Ba₅Ga₅Sn (space group P-6m2, #187), r2SCAN-relaxed structure | PBEsol | ballistic conductance per unit area across the (0001) plane 0.188 ×10¹⁵ S/m² | ballistic conductance per unit area across the (10-10) plane 0.181 ×10¹⁵ S/m² | ballistic conductance per unit area across the (11-20) plane 0.192 ×10¹⁵ S/m² | ballistic conductance per unit area across the (10-11) plane 0.197 ×10¹⁵ S/m²
η2-CuAl | r2SCAN + spin-orbit coupling (remark: not checked against measurements) | ballistic conductance per unit area across the (111) plane 0.630 ×10¹⁵ S/m² | ⟨G/A⟩ in the ballistic limit, averaged over all plane normals 0.612 ×10¹⁵ S/m²
MgAlSi (space group Pnma, #62) | PBEsol (remark: not checked against measurements) | ballistic conductance per unit area across the (111) plane 0.606 ×10¹⁵ S/m² | ⟨G/A⟩ in the ballistic limit, averaged over all plane normals 0.547 ×10¹⁵ S/m²
ScPd (space group Pm-3m, #221), r2SCAN-relaxed structure | PBEsol | ballistic conductance per unit area across the (001) plane 0.854 ×10¹⁵ S/m² | ballistic conductance per unit area across the (110) plane 0.967 ×10¹⁵ S/m² | ballistic conductance per unit area across the (111) plane 1.02 ×10¹⁵ S/m²
LuCoC₂ (space group Amm2, #38), r2SCAN-optimized geometry with lattice parameters a < b < c | PBEsol | ballistic conductance per unit area across the (111) plane 0.428 ×10¹⁵ S/m²
Na₂PdH₂ (space group I4/mmm, #139), r2SCAN-relaxed structure | LAK | ballistic conductance per unit area across the (001) plane 0.0177 ×10¹⁵ S/m² | ballistic conductance per unit area across the (100) plane 0.0734 ×10¹⁵ S/m² | ballistic conductance per unit area across the (110) plane 0.0766 ×10¹⁵ S/m² | ballistic conductance per unit area across the (101) plane 0.0703 ×10¹⁵ S/m² | ballistic conductance per unit area across the (111) plane 0.0749 ×10¹⁵ S/m²
La₃Os (space group Pnma, #62), relaxed using the r2SCAN functional, c the shortest axis and b the longest | r2SCAN + spin-orbit coupling | ballistic conductance per unit area across the (111) plane 0.159 ×10¹⁵ S/m²
Zr₅CuBi₃ (space group P6₃/mcm, #193), r2SCAN-relaxed structure | LAK | ballistic conductance per unit area across the (0001) plane 0.434 ×10¹⁵ S/m² | ballistic conductance per unit area across the (10-10) plane 0.215 ×10¹⁵ S/m² | ballistic conductance per unit area across the (11-20) plane 0.219 ×10¹⁵ S/m² | ballistic conductance per unit area across the (10-11) plane 0.379 ×10¹⁵ S/m²
ScPdZn (space group Cmcm, #63), r2SCAN-relaxed structure, a < c < b | LAK | ballistic conductance per unit area across the (111) plane 0.627 ×10¹⁵ S/m²
L12 TaRh₃ (space group Pm-3m, #221) | RPBE (remark: not checked against measurements) | ballistic conductance per unit area across the (001) plane 0.764 ×10¹⁵ S/m² | ballistic conductance per unit area across the (110) plane 0.738 ×10¹⁵ S/m² | ballistic conductance per unit area across the (111) plane 0.751 ×10¹⁵ S/m² | ⟨G/A⟩ in the ballistic limit, averaged over all plane normals 0.752 ×10¹⁵ S/m²
Zr₉Ni₁₁ (space group I4/m, #87), r2SCAN-relaxed structure | LAK | ballistic conductance per unit area across the (001) plane 0.288 ×10¹⁵ S/m² | ballistic conductance per unit area across the (100) plane 0.287 ×10¹⁵ S/m² | ballistic conductance per unit area across the (110) plane 0.284 ×10¹⁵ S/m² | ballistic conductance per unit area across the (101) plane 0.291 ×10¹⁵ S/m² | ballistic conductance per unit area across the (111) plane 0.289 ×10¹⁵ S/m²
NaAlSi (space group P4/nmm, #129), r2SCAN-relaxed structure | r2SCAN | ballistic conductance per unit area across the (001) plane 0.0195 ×10¹⁵ S/m² | ballistic conductance per unit area across the (100) plane 0.105 ×10¹⁵ S/m² | ballistic conductance per unit area across the (110) plane 0.117 ×10¹⁵ S/m² | ballistic conductance per unit area across the (101) plane 0.0937 ×10¹⁵ S/m² | ballistic conductance per unit area across the (111) plane 0.109 ×10¹⁵ S/m²
SrCu₂Sb₂ (space group P4/nmm, #129), r2SCAN-relaxed structure | r2SCAN | ballistic conductance per unit area across the (001) plane 0.187 ×10¹⁵ S/m² | ballistic conductance per unit area across the (100) plane 0.486 ×10¹⁵ S/m² | ballistic conductance per unit area across the (110) plane 0.425 ×10¹⁵ S/m² | ballistic conductance per unit area across the (101) plane 0.457 ×10¹⁵ S/m² | ballistic conductance per unit area across the (111) plane 0.415 ×10¹⁵ S/m²
BaPtSn₃ (space group I4mm, #107), r2SCAN-relaxed structure | PBEsol | ballistic conductance per unit area across the (001) plane 0.288 ×10¹⁵ S/m² | ballistic conductance per unit area across the (100) plane 0.373 ×10¹⁵ S/m² | ballistic conductance per unit area across the (110) plane 0.372 ×10¹⁵ S/m² | ballistic conductance per unit area across the (101) plane 0.369 ×10¹⁵ S/m² | ballistic conductance per unit area across the (111) plane 0.370 ×10¹⁵ S/m²
Rh2Sb (space group Pnma), r2SCAN structure, axes b < a < c | r2SCAN | ballistic conductance per unit area across the (111) plane 0.349 ×10¹⁵ S/m²
Pd₇P₃ (space group R-3, #148), r2SCAN-relaxed structure | r2SCAN | ballistic conductance per unit area across the (0001) plane 0.351 ×10¹⁵ S/m² | ballistic conductance per unit area across the (10-10) plane 0.326 ×10¹⁵ S/m² | ballistic conductance per unit area across the (11-20) plane 0.324 ×10¹⁵ S/m² | ballistic conductance per unit area across the (10-11) plane 0.345 ×10¹⁵ S/m²
NiCuSb2 (space group P-3m1), r2SCAN structure | LAK | ballistic conductance per unit area across the (0001) plane 0.536 ×10¹⁵ S/m² | ballistic conductance per unit area across the (10-10) plane 0.664 ×10¹⁵ S/m² | ballistic conductance per unit area across the (11-20) plane 0.672 ×10¹⁵ S/m² | ballistic conductance per unit area across the (10-11) plane 0.609 ×10¹⁵ S/m²
Ca₂MgPt₂ (space group Immm, #71) | r2SCAN (remark: not checked against measurements) | ballistic conductance per unit area across the (001) plane 0.381 ×10¹⁵ S/m² | ballistic conductance per unit area across the (100) plane 0.522 ×10¹⁵ S/m² | ballistic conductance per unit area across the (010) plane 0.557 ×10¹⁵ S/m² | ballistic conductance per unit area across the (110) plane 0.546 ×10¹⁵ S/m² | ballistic conductance per unit area across the (101) plane 0.523 ×10¹⁵ S/m² | ballistic conductance per unit area across the (011) plane 0.526 ×10¹⁵ S/m²
HfGa (space group Pbcm, #57), DFT structure at the r2SCAN level, a axis longest and c shortest | r2SCAN + spin-orbit coupling | ballistic conductance per unit area across the (001) plane 0.338 ×10¹⁵ S/m² | ballistic conductance per unit area across the (100) plane 0.108 ×10¹⁵ S/m² | ballistic conductance per unit area across the (010) plane 0.243 ×10¹⁵ S/m² | ballistic conductance per unit area across the (110) plane 0.202 ×10¹⁵ S/m² | ballistic conductance per unit area across the (101) plane 0.305 ×10¹⁵ S/m² | ballistic conductance per unit area across the (011) plane 0.316 ×10¹⁵ S/m²
hexagonal TaSi₂, r2SCAN-relaxed structure | LAK | ballistic conductance per unit area across the (0001) plane 0.340 ×10¹⁵ S/m² | ballistic conductance per unit area across the (10-10) plane 0.366 ×10¹⁵ S/m² | ballistic conductance per unit area across the (11-20) plane 0.385 ×10¹⁵ S/m² | ballistic conductance per unit area across the (10-11) plane 0.391 ×10¹⁵ S/m²
PdBi (space group P6₃/mmc, #194) | PBEsol (remark: not checked against measurements) | ballistic conductance per unit area across the (0001) plane 0.746 ×10¹⁵ S/m² | ballistic conductance per unit area across the (10-10) plane 0.787 ×10¹⁵ S/m² | ballistic conductance per unit area across the (11-20) plane 0.809 ×10¹⁵ S/m² | ballistic conductance per unit area across the (10-11) plane 0.764 ×10¹⁵ S/m² | ⟨G/A⟩ in the ballistic limit, averaged over all plane normals 0.764 ×10¹⁵ S/m²
Ca3Pd (space group Pnma), r2SCAN structure, axes c < a < b | LAK | ballistic conductance per unit area across the (001) plane 0.312 ×10¹⁵ S/m² | ballistic conductance per unit area across the (100) plane 0.299 ×10¹⁵ S/m² | ballistic conductance per unit area across the (010) plane 0.253 ×10¹⁵ S/m² | ballistic conductance per unit area across the (110) plane 0.285 ×10¹⁵ S/m² | ballistic conductance per unit area across the (101) plane 0.300 ×10¹⁵ S/m² | ballistic conductance per unit area across the (011) plane 0.297 ×10¹⁵ S/m²
CaF2-type PtGa₂, r2SCAN-relaxed structure | LAK | ballistic conductance per unit area across the (001) plane 0.938 ×10¹⁵ S/m² | ballistic conductance per unit area across the (110) plane 0.890 ×10¹⁵ S/m² | ballistic conductance per unit area across the (111) plane 0.930 ×10¹⁵ S/m²
CuS2 (space group Pa-3), r2SCAN structure | LAK | ballistic conductance per unit area across the (001) plane 0.543 ×10¹⁵ S/m² | ballistic conductance per unit area across the (110) plane 0.579 ×10¹⁵ S/m² | ballistic conductance per unit area across the (111) plane 0.606 ×10¹⁵ S/m²